Calculated properties

SrAc5Se8 in I-4 by r2SCAN+rVV10 -> elongation of the crystal's equilibrium form 1, flatness of the Wulff construction 1.01, ⟨γ⟩_Wulff 0.80 J/m², formation energy ΔEf for a 5 nm crystallite -2.182 eV/atom, equilibrium crystal shape (ECS) sphericity Ψ 0.97, A({001})/A_total from the Wulff construction 4 %
CaCTeO5 in Pbca by r2SCAN+rVV10 -> calculated electronic band gap 4.5 eV
Lu2NiIn2Sn4 in Cmmm, (0 4 1) slab, no spin by PBEsol -> workfunction 3.9 eV
Fe4CoGa2 in R-3m, (11-20) surface by r2SCAN (remark: on (11−20), nearest to Co and Fe) -> r2SCAN final-state (FS) energy of NH3 split into neighbouring adsorbates -0.80 eV
Ga5As3Te3 in Pc by r2SCAN -> ΔEf -0.4 eV/atom
Cu2ZnSiSe4 in Pmn2_1, neutral Cu vacancy (VCu), Cu-rich by r2SCAN -> energy of formation 0.0 eV
NaLaOsH6 in F-43m by r2SCAN -> B0 64 GPa
AuInTe2 in I-42m, (0 0 1) slab by the study of adsorption in BEEF-vdW (on RPBE's structures) -> BEEF-vdW ensemble spread of the H* binding energy 0.10 eV